Formula & Symmetry & System & Functional & Remark & Result \\
\hline
Σ3 (111) symmetric tilt grain boundary about the [1-10] axis in CsCl-type RuAl, with Mg substituting for Ru & - & with 1.62 solute atoms per square nanometre & r²SCAN & - & smallest distance between an magnesium atom and any aluminum atom 2.69 Å; smallest distance between an magnesium atom and any ruthenium atom 2.85 Å; Bader-analysis charge state of the magnesium solute (negative = electrons gained) 1.59 e; dilation normal to the GB plane relative to the clean GB 0.05 Å \\
the reaction Mo(NH2)(HI)I3* → Mo(NH2)I3* + HI* on Mo/N-terminated β-Mo2N(001) & - & - & rev-vdW-DF2 & this method missed its lab check; the program warned about an electronic state; only an estimate, as no saddle converged & barrier height from the adsorbed reactant to the transition state 0.21 eV \\
amorphous InGaZnO_x (In/Ga/Zn molar ratio 10/1/1) & - & O atom (bonded to 3 In and 1 Zn; 3.52 Å from the defect) at interstitial H (charge -1; as a hydroxyl; nearest metals In at 2.4 Å, In at 2.5 Å, In at 2.7 Å, In at 2.9 Å and Ga at 3.2 Å) & HSE06 on r2SCAN geometries & such values missed their lab check; a learned potential made the glass; it may ionize in a larger cell; metals trap two of the electrons, and in HSE06 such forms are almost never as stable as charge +1; includes a lasting rearrangement of the glass & nuclear quadrupole coupling constant C_Q of ¹⁷O -3.68 MHz \\
OH-terminated amorphous Al2O3 (7.2 OH nm⁻²) & - & O atom (bonded to H and P; donating an H bond to O) of intact adsorbed BuPO3H2, coverage = 0.45/nm2 & HSE06 ΔSCF on r2SCAN+rVV10 geometries & not checked against measurements; one small patch, and a learned potential made the glass; the surface is metastable, as it has a lower form & core-level O 1s binding-energy shift (relative to O bonded to H and P in gaseous BuPO3H2) -1.48 eV \\
Ta(110) (clean surface) & - & F atom (bonded to 3 Ta of the surface; one of 2 alike) of reacted NF3 (split into N (on Ta) and 3 × F (on Ta)), coverage = 0.81/nm2 & r2SCAN+rVV10 & other products may be lower & distance from F to the nearest surface Ta atom 2.17 Å; longest F–Ta bond length to the surface 2.22 Å; z − z(top heavy atom of the adsorbate-free surface) 1.4 Å \\
Ta5N6 & #193 & O interstitial, alternative low-energy configuration, O coordinated to 4 Ta and 6 N, 1.79 Å from the closest Ta site of the defect-free lattice & r²SCAN & the real crystal is probably full of vacancies, unlike this ideal one; rough, from a coarse k-mesh & relaxation volume ΔV_rel 9.6 Å3 \\
tetragonal SrTiO3 & - & Re-for-Ti substitution, charge +2, spin 1/2, about C1 symmetry, nucleus: Ti with 6 O at 1.89 to 2.01 Å, 3.95 Å from the atom with the most spin & PBEsol on HSE06 geometries & some of the distortion may be the host's own & spin density integrated over the atom's Voronoi cell 0.036 electrons \\
gallium vacancy near the interface of Al2O3 with the As-terminated (001) surface of In0.5Ga0.5As & - & 8.3 Å into the In0.5Ga0.5As from interface 1, the upper As-terminated (001) face of In0.5Ga0.5As against Al2O3, at a site bonded to 4 As, Fermi level at the VBM of In0.5Ga0.5As, against α-Ga & HISS & one site in one model; the defect moves or rebonds away from this site; not converged with the cell's size; a hybrid's energy for a metal is a doubtful reference; not checked against measurements & E^f (q = +1) 2.83 eV \\
4H-SiC(0001), with one H on each top Si atom & - & reaction Si-H* + SiH3(NiPr2) → Si-SiH3* + HNiPr2 (ligand exchange on a hydrogen-ended surface), computational cell spanning 0.98 nm^2 & HSE06-D3(BJ)//r2SCAN+rVV10 & not checked against measurements; a lower path may exist; on the hexagonally stacked one of this polytype's two terraces & ΔE‡, largest minimum-to-saddle rise 1.89 eV; transition-state energy relative to the separated reactants 1.33 eV; backward barrier, taken as the largest minimum-to-saddle rise 1.65 eV; maximum rise in energy from any state to a later one on the full reaction and desorption profile 1.89 eV \\
amorphous In-Ga-Zn oxide (In:Ga:Zn = 5:1:6) & - & Ga atom (bonded to 4 O; 3.80 Å from the defect) at an O vacancy holding two H (charge +2; as one H on metal and a hydroxyl; the missing O was bonded to 4 Zn; nearest metals Zn at 1.9 Å, Zn at 1.9 Å, Zn at 2.0 Å, Zn at 2.0 Å and Ga at 3.6 Å) & r²SCAN & such values missed their lab check; a learned potential made the glass & ⁷¹Ga NMR quadrupolar coupling parameter C_Q -10.0 MHz; quadrupole asymmetry parameter η 0.88 \\
reaction (CH3)2NNH2* → N(CH3)2* + NH2* on Ru(0001) precovered with 1.3 cod per nm² & - & 1.59 nm² cell, cod: 1,5-cyclooctadiene & harmonic transition-state theory on r2SCAN+rVV10//rev-vdW-DF2 & the same calculation in rev-vdW-DF2 missed its lab check on clean surfaces' barriers; any barrier to entering the layer is left out; may be too fast, as any rise to the separated fragments isn't counted & base-10 logarithm of the reaction probability per incident gas molecule at 300 °C, if not blocked by the layer 0.0 \\
bond scission in SiH3CH3* to give CH3* and SiH3* on Si-terminated Mo3Si(110) with a pre-existing Br adlayer of 7.4 atoms per nm² & - & periodic surface cell of 1.35 square nanometres & harmonic transition-state theory on RPBE//rev-vdW-DF2 & - & base-10 logarithm of the reaction probability per incident gas molecule at 300 °C, if not blocked by the layer -27.5 \\
clean CoSi2(111) with the surface stacking sequence Si/Co/Si & - & intact adsorbed SiH3(NMe2), coverage = 0.91/nm2 & r2SCAN on r2SCAN+rVV10 geometries & at best metastable, as a reacted form is lower & surface work function in the presence of the adsorbate 4.04 eV \\
1T-TiS2 monolayer, free-standing, with adjacent upper-face and lower-face S vacancies at minimum separation and one Ca atom & - & - & HSE06+rVV10 on r2SCAN+rVV10 geometries & not checked against measurements; the empty opening is metastable; the highest hop lies on one face, not in the crossing; assumes that the spin changes freely & energy barrier for passing through the monolayer from the landing site 1.49 eV \\
amorphous HfO2 on an amorphous In3GaZn2O8 substrate & - & O atom (bonded to 1 Zn at 1.99 Å and 3 In at 2.10 to 2.27 Å; 0.2 Å from the defect's centre; 4.1 Å into the amorphous In3GaZn2O8 from the interface) at an O vacancy (charge +2; 4.0 Å into the amorphous In3GaZn2O8 from the interface) in a stack & HSE06 ΔSCF & atoms' shifts narrowly missed their lab check; one small model of the interface; atoms move off their sites; the defect has rebonded away from its first site & XPS binding-energy shift of O 1s from the same atom's defect-free value 1.61 eV \\
hexagonal La2O3 & - & Cr-for-La substitution, total magnetization (μB): 1 for q = +2, 2 for q = +1 & HSE & - & generalized coordinate change ΔQ, charge states +2/+1 2.78 amu^½ Å; maximum atomic displacement between charge states +2 and +1 0.18 Å \\
one Cl atom on free-standing monolayer h-BN with a single B vacancy whose 3 rim atoms are replaced by O & - & at the penetration transition state & r2SCAN+rVV10 & bonds of the sheet break open; within the noise & harmonic frequency of the adsorbate's 3rd highest mode (substrate held fixed) 38 cm⁻¹ \\
InGaZnO4 & P2/m & W on In's site next to Zn on Ga's site, with its cations ordered, on the In site with 6 O neighbours at a mean 2.19 Å, net spin 0 μB at charge +2 and 1 μB at charge +1 & HISS & such barriers missed their lab check, and real ones can be far lower & classical electron trapping barrier from configuration-coordinate potential energy curves, defect charge +2 before capture 0.00 eV; Eb (Marcus), electron capture, q = +2 0.00 eV; classical barrier for hole capture at charge state +1 (configuration-coordinate diagram) 1.00 eV; activation barrier for capture of a hole at charge +1, Marcus model 0.41 eV \\
gaseous Al(NMe2) & - & name: (dimethylamido)aluminium & binary-encounter-Bethe (BEB) theory on G0W0 levels//ωB97X-D3(BJ) & not checked against measurements & electron kinetic energy at the ionisation cross-section peak (E_peak) 64 eV \\
Ga at the Cu(111)/β-Si3N4(0001) coincidence interface & - & A = 0.50 nm² per solute, coincidence lattice of 9:1 surface meshes, azimuthal rotation 0°, Si3N4 strained by -0.3% and -0.3% & r²SCAN & not checked against measurements; an idealized interface, with no sites tried inside the Si3N4; the fracture surfaces are metastable; may not be fully relaxed; the conductor would break within itself first; holds only for this coverage, as the guest rebuilds the face; includes a transfer of charge that parted faces wouldn't have & surface segregation energy E_seg^surf relative to substitution in bulk Cu, solute on the Si3N4 fracture surface (negative if bound) -1.08 eV \\
shorted metal-insulator-metal capacitor with IrAl(110) electrodes and a wurtzite ZnO(0001) dielectric & - & tFE = 8 cation layers, IrAl (CsCl type) strained to match the FE, single domain, abrupt metal/FE interfaces & LDA on r2SCAN+rVV10 geometries & the same calculation in r2SCAN+rVV10 missed its lab check; the electrode is strained by up to 6.5%; an electrode reconstructed; a band edge is near the Fermi level in r2SCAN+rVV10, so carriers may spill into the film; includes any change in the interface's bonding & ΔφBn on switching P from pointing toward the electrode to pointing away from it -0.30 eV \\
individual O atom on the (110) surface of Ag & - & - & transition-state theory on r2SCAN+rVV10 & this method missed its lab check on barriers & hop frequency per pathway in the second easiest direction at 25 °C 10 s⁻¹; hop frequency per pathway in the second easiest direction at 100 °C 1800 s⁻¹; hop frequency per pathway in the second easiest direction at 250 °C 640000 s⁻¹; hop frequency per pathway in the second easiest direction at 400 °C 1.7e+07 s⁻¹ \\
hexagonal GeO2 & - & Li-for-Ge substitution & r²SCAN & - & number of unpaired electrons per defect of charge +3 0.0; number of unpaired electrons per defect of charge +2 1; number of unpaired electrons per defect of charge +1 0.0; number of unpaired electrons per defect of charge 0 1; number of unpaired electrons per defect of charge -1 0.0; number of unpaired electrons per defect of charge -2 1 \\
perovskite-phase CaTiO3 with 2 indium substituted for titanium and 1 oxygen vacancy for every 8 formula units & - & most stable configuration found, fully relaxed cell, P1 symmetry & r2SCAN+rVV10 & not checked against measurements & oxygen character of the valence-band-edge states 0.90; indium character of the valence-band-edge states 0.06; relative contribution of Ti orbitals to the CB edge 0.90; relative contribution of O orbitals to the CB edge 0.06 \\